ErPSe4 in P-1 by r2SCAN+rVV10 shifted to the HSE06 gap -> long-wavelength index of refraction 2.54, high-frequency dielectric constant 6.48, RI at 589 nm 2.77, optical anisotropy Δn in the long-wavelength limit 0.220, birefringence at a wavelength of 589 nm 0.280, energy at which direct absorption first reaches 1 per micrometre 2.39 eV
NaCl-type NdBi by r2SCAN+rVV10 -> optical reflectivity R at 450 nm 41 %, optical reflectivity R at 550 nm 40 %, optical reflectivity R at 633 nm 40 %, optical reflectivity R at 650 nm 40 %
Ba2Sr6PtIn in Fm-3m by r2SCAN meta-GGA -> net spin moment 0.03 μB/atom
Ca2Rh3CuGe4 in P-4m2 by r2SCAN meta-GGA -> formation enthalpy -0.64 eV atom⁻¹